First-principles data

## orthorhombic Mn-Cu-Al compound MnCu4Al [Cmmm, orthorhombic]
r²SCAN results
elastic constant (C44): 108 GPa
elastic constant (C55): 3.2 GPa
elastic constant (C66): 106 GPa

## cubic Sc-Rh-Cu-Sn compound ScRhCuSn [F-43m, cubic]
r²SCAN results
elastic constant (C11): 166 GPa
elastic constant (C12): 128 GPa
elastic constant (C44): 66.3 GPa